Simulation summary

Q: What does rev-vdW-DF2 on r2SCAN+rVV10 geometries give for Au on free-standing graphene with an O_4 divacancy (O substituting rim carbons) (remark: the same calculation in r2SCAN+rVV10 missed its lab check)?
A: The Eb at the lowest-energy site, relative to the free atom (positive = bound) is 1.07 eV, the ETS (through-sheet penetration, free atom = 0) is 1.30 eV, the energy at the global minimum site vs. adatom on the pristine sheet is -0.70 eV and the energy of the penetration transition state referenced to the adatom on the pristine sheet is 1.68 eV.

Q: What does RPA@PBEsol//r2SCAN+rVV10 give for the reaction O(surface) + H2S(g) → S(surface) + H2O(g) on initially bare monoclinic HfO2(-111), after replacing 6.9 O per nm² by S (1.31 nm² cell) (remark: not checked against measurements; a rebuilt layer, which a real surface needn't reach)?
A: The mean reaction energy between zero coverage and this coverage is 0.29 eV.